Computed values

## LuNiSn4 [Cmmm], r2SCAN structure, axes a < c < b
DFT (r2SCAN) results
average Fermi velocity: 7.54 ×10⁵ m/s

## Pb [Fm-3m], r2SCAN structure
hybrid DFT (HSE06) results
average Fermi velocity: 16.0 ×10⁵ m/s

## Ca3Ag8 [Im-3m], r2SCAN structure
hybrid DFT (HSE06) results
average Fermi velocity: 6.74 ×10⁵ m/s

## YCoIn5 [P4/mmm], r2SCAN structure
DFT (PBEsol) results
average Fermi velocity: 7.15 ×10⁵ m/s

## SrRh2Ge2 [I4/mmm], r2SCAN structure
hybrid DFT (HSE06) results
average Fermi velocity: 8.55 ×10⁵ m/s

## W2NiP3 [C2/m], r2SCAN structure, axes b < c < a
LAK results
average Fermi velocity: 3.73 ×10⁵ m/s

## cubic Laves phase NaPt2, r2SCAN structure
DFT (r2SCAN) results
average Fermi velocity: 8.18 ×10⁵ m/s

## CsCl-type LuAu, r2SCAN structure
r²SCAN+SOC results
average Fermi velocity: 8.34 ×10⁵ m/s

## NbRhP [Pnma], r2SCAN structure, axes b < a < c
r²SCAN+SOC results
average Fermi velocity: 3.01 ×10⁵ m/s

## LiTi3S6 [P-3m1], r2SCAN structure
DFT (r2SCAN) results
remark: without dispersion, so weakly bound layers or chains may lie too far apart
average Fermi velocity: 3.30 ×10⁵ m/s

## ScPt2Si [Cmcm], r2SCAN structure, axes a < c < b
DFT (PBEsol) results
average Fermi velocity: 6.00 ×10⁵ m/s

## Ti2GeC MAX phase [P63/mmc], r2SCAN structure
DFT (r2SCAN) results
average Fermi velocity: 5.61 ×10⁵ m/s